barium yttrium tantalate [C2/m, no. 12] by vdW-DF-cx -> m_e* 0.61 m_e
InAlO₃ [P2₁/m, no. 11] by LDA -> m_e* 0.33 m_e
PbCuAgGeS₃Se [P1, no. 1] by WC (remark: doubtful) -> m_e* 0.43 m_e
AlInGa₄PAs₅ [Pmm2, no. 25] by TASK -> m_e* 0.10 m_e
AlGaSe₅ [I4̄, no. 82] by r2SCAN (remark: doubtful) -> m_e* 0.64 m_e
Pb2SO [Pmc21] by LDA -> m_e* 0.39 m_e
strontium trisulfide [P4̄2₁m, no. 113] by PBEsol -> m_e* 0.54 m_e
CaNa₂SiSTe₃ [Cm, no. 8] by HSE06 -> m_e* 0.48 m_e
ordered Sn₀.₅Ge₀.₂₅Si₀.₂₅ [C2/m, no. 12] by HISS -> m_e* 0.11 m_e
NaLi2Nb3O6 [Cm] by BLYP (remark: doubtful) -> m_e* 1.59 m_e
NbPtIn [F4̄3m, no. 216] by SCAN -> m_e* 0.20 m_e
Rb2CsTcO4 [I-4] by r2SCAN-L -> m_e* 1.72 m_e
K₂TiBr₄Cl₂ [I4/mmm, no. 139] by r2SCAN+rVV10 (remark: doubtful) -> m_e* 1.84 m_e
SrSnF₆ [Fm3̄m, no. 225] by PBEsol -> m_e* 0.72 m_e
PtTeO₃ [P2₁/m, no. 11] by mBJ -> m_e* 0.80 m_e
InGa₂P₂Bi [Cm, no. 8] by HSE06 -> m_e* 0.04 m_e
Sr₂AuO₂Br [R3̄m, no. 166] by PBEsol -> m_e* 0.60 m_e
Cs₂Zn₂SnTe₄ [C2/m, no. 12] by MS0 (remark: doubtful) -> m_e* 0.33 m_e
Al₄NP₂As [P4̄m2, no. 115] by LDA -> m_e* 0.18 m_e
CuInSnS4 [I-4] by optB88-vdW -> m_e* 0.12 m_e
ordered SrCaMg₀.₅Cd₀.₅AsSb [Cm, no. 8] by LDA -> m_e* 0.27 m_e
Ba₃AsBr₃ [Pm3̄m, no. 221] by optB88-vdW -> m_e* 0.36 m_e
BaTeI [Immm] by MVS (remark: doubtful) -> m_e* 0.42 m_e
ordered NaTaSe₀.₅S₁.₅ [P3m1, no. 156] by r2SCAN -> m_e* 0.52 m_e
ordered Sr₀.₂₅Ba₀.₇₅S [R3̄m, no. 166] by LDA -> m_e* 0.39 m_e
AgCd₂GaSe₂S₂ [Fmm2, no. 42] by vdW-DF3-opt2 -> m_e* 0.08 m_e
SrCd₅O₆ [C2/m, no. 12] by PBEsol -> m_e* 0.19 m_e
SrAl₄S₇ [C2/c, no. 15] by LDA -> m_e* 0.30 m_e
MgGa₄As₄Se [R3m, no. 160] by PBEsol+D3(BJ) -> m_e* 0.05 m_e
ordered CuTa₀.₅Nb₀.₅O₃ [C2/m, no. 12] by r2SCAN (remark: doubtful) -> m_e* 1.91 m_e
BaPtTeO₆ [P312, no. 149] by AM05 -> m_e* 1.34 m_e
LGSe [P4̄m2, no. 115] by r2SCAN -> m_e* 0.19 m_e